Simulation summary

We ran HSE06 on CuAsSe4 in C2/m and found that its density of states N(E) averaged over approximately E_F ± 0.2 eV is 0.410 states/eV per atom. When MoCu2B4 in Immm is calculated with PBEsol, the density of states N(E) averaged over approximately E_F ± 0.2 eV is 0.568 states/eV per atom. We ran WC on Fe5Sn in Cmmm (on the lattice of Fe5Ge) and found that its density of states N(E) averaged over approximately E_F ± 0.2 eV is 1.016 states/eV per atom, its spin polarization P close to the Fermi level is -25.45 % and its largest atomic spin magnetic moment is 2.367 μB. When Bi3S4 in R-3m ((0001) biaxial strain, ε_∥ = +1.6%, ε_⊥ = 0) is calculated with rVV10, the density of states N(E) averaged over approximately E_F ± 0.2 eV is 0.352 states/eV per atom, the E_strained − E_unstrained is 4.870 meV per atom and the mean in-plane normal stress in the tension-positive convention is 1.863 GPa. We ran LDA+U on nickel(III) fluoride in Pm-3m and found that its density of states N(E) averaged over approximately E_F ± 0.2 eV is 0.255 states/eV per atom and its avg. Fermi velocity v_F is 3.584 10⁵ m/s. When Ru2Ni3Al3Si2 in Amm2 ((001) plane strained biaxially by +2%) is calculated with HSE06, the density of states N(E) averaged over approximately E_F ± 0.2 eV is 0.193 states/eV per atom, the E_strained − E_unstrained is 11.69 meV per atom and the mean in-plane normal stress in the tension-positive convention is 7.521 GPa. We ran BEEF-vdW on ScRhNiSn in I-4m2 (on the lattice of ScRhPtSn) (remark: doubtful: the average over energy may be far from the value at the Fermi level itself, and can even change the other way) and found that its density of states N(E) averaged over approximately E_F ± 0.2 eV is 0.815 states/eV per atom. We ran MGGAC on Mn3FeAl4 in P4/mmm (-4.5% uniaxial strain along [001], other dimensions held) and found that its density of states N(E) averaged over approximately E_F ± 0.2 eV is 0.671 states/eV per atom, its spin polarization P close to the Fermi level is -31.16 % and its largest atomic spin magnetic moment is 2.987 μB. We ran PBEsol on BaMoSbO6 in P312 and found that its density of states N(E) averaged over approximately E_F ± 0.2 eV is 0.276 states/eV per atom. We ran rMS-RPBEl on ScMnNi4 in F-43m and found that its density of states N(E) averaged over approximately E_F ± 0.2 eV is 0.763 states/eV per atom, its spin polarization P close to the Fermi level is -53.37 % and its largest atomic spin magnetic moment is 3.984 μB. We ran LDA (VWN) on Zn2InSb2 in I4/mmm ((110) plane strained biaxially by -1.2%) and found that its density of states N(E) averaged over approximately E_F ± 0.2 eV is 0.343 states/eV per atom. When NpIr2Si2 in P4/nmm (+1.5% axial strain in the [001] direction) is calculated with HSE06 (remark: not the ground state), the density of states N(E) averaged over approximately E_F ± 0.2 eV is 0.509 states/eV per atom, the spin polarization P close to the Fermi level is 15.47 %, the largest atomic spin magnetic moment is 3.635 μB, the E_strained − E_unstrained is 2.521 meV per atom and the applied uniaxial stress (σ > 0 for tension) is 3.244 GPa.